First-principles data

Rb<sub>3</sub>ErP<sub>2</sub>O<sub>8</sub> (space group P-3m1), hole carriers / r²SCAN+SOC (remark: The holes are so heavy that they may hop rather than move in bands, which the calculation assumes) / absolute Seebeck coefficient S(T = 900 K) at doping level N = 1e+18 cm⁻³: 863 uV/K / absolute Seebeck coefficient S(T = 900 K) at doping level N = 1e+19 cm⁻³: 665 uV/K / absolute Seebeck coefficient S(T = 900 K) at doping level N = 1e+20 cm⁻³: 466 uV/K / absolute Seebeck coefficient S(T = 900 K) at doping level N = 1e+21 cm⁻³: 267 uV/K
BrHORb<sub>2</sub> (space group P2<sub>1</sub>/m), electrons / HSE06+SOC / absolute Seebeck coefficient S(T = 900 K) at doping level N = 1e+18 cm⁻³: -518 uV/K / absolute Seebeck coefficient S(T = 900 K) at doping level N = 1e+19 cm⁻³: -322 uV/K / absolute Seebeck coefficient S(T = 900 K) at doping level N = 1e+20 cm⁻³: -143 uV/K
CuBe2GaTe4 (space group I-42m), electrons / HSE06+SOC / absolute Seebeck coefficient S(T = 900 K) at doping level N = 1e+18 cm⁻³: -514 uV/K / absolute Seebeck coefficient S(T = 900 K) at doping level N = 1e+19 cm⁻³: -319 uV/K / absolute Seebeck coefficient S(T = 900 K) at doping level N = 1e+20 cm⁻³: -153 uV/K
lanarkite (monobasic lead sulfate), electrons / r²SCAN+SOC / absolute Seebeck coefficient S(T = 900 K) at doping level N = 1e+18 cm⁻³: -610 uV/K / absolute Seebeck coefficient S(T = 900 K) at doping level N = 1e+19 cm⁻³: -412 uV/K / absolute Seebeck coefficient S(T = 900 K) at doping level N = 1e+20 cm⁻³: -222 uV/K / absolute Seebeck coefficient S(T = 900 K) at doping level N = 1e+21 cm⁻³: -73 uV/K
KO<sub>2</sub>Pr (space group R-3m), electrons / r²SCAN+SOC / absolute Seebeck coefficient S(T = 900 K) at doping level N = 1e+18 cm⁻³: -696 uV/K / absolute Seebeck coefficient S(T = 900 K) at doping level N = 1e+19 cm⁻³: -498 uV/K / absolute Seebeck coefficient S(T = 900 K) at doping level N = 1e+20 cm⁻³: -302 uV/K / absolute Seebeck coefficient S(T = 900 K) at doping level N = 1e+21 cm⁻³: -128 uV/K
rhombohedral boron carbide, electrons / HSE06+SOC / absolute Seebeck coefficient S(T = 900 K) at doping level N = 1e+18 cm⁻³: -785 uV/K / absolute Seebeck coefficient S(T = 900 K) at doping level N = 1e+19 cm⁻³: -587 uV/K / absolute Seebeck coefficient S(T = 900 K) at doping level N = 1e+20 cm⁻³: -389 uV/K / absolute Seebeck coefficient S(T = 900 K) at doping level N = 1e+21 cm⁻³: -194 uV/K
Au<sub>3</sub>P<sub>7</sub>Sn (space group P2<sub>1</sub>/m), electrons / HSE06+SOC / absolute Seebeck coefficient S(T = 900 K) at doping level N = 1e+18 cm⁻³: -99 uV/K / absolute Seebeck coefficient S(T = 900 K) at doping level N = 1e+19 cm⁻³: -272 uV/K / absolute Seebeck coefficient S(T = 900 K) at doping level N = 1e+20 cm⁻³: -177 uV/K / absolute Seebeck coefficient S(T = 900 K) at doping level N = 1e+21 cm⁻³: -84 uV/K
BaO<sub>3</sub>Sn<sub>2</sub> (space group C2/c), electrons / r²SCAN+SOC / absolute Seebeck coefficient S(T = 900 K) at doping level N = 1e+18 cm⁻³: -671 uV/K / absolute Seebeck coefficient S(T = 900 K) at doping level N = 1e+19 cm⁻³: -476 uV/K / absolute Seebeck coefficient S(T = 900 K) at doping level N = 1e+20 cm⁻³: -278 uV/K / absolute Seebeck coefficient S(T = 900 K) at doping level N = 1e+21 cm⁻³: -87 uV/K